Simulation summary

With r2SCAN+D3(BJ)-ATM+SOC, we obtain for a neutral Ge antisite on the Ga site in GaZn2LaGe (space group P4/nmm) (40 atoms/cell) a density of states within about 0.4 eV of the Fermi level of 0.235 states/eV per atom.

With DFT-LDA, we obtain for Al2MgSe4 (space group R-3m) a volume of 23.2 Å³ per atom.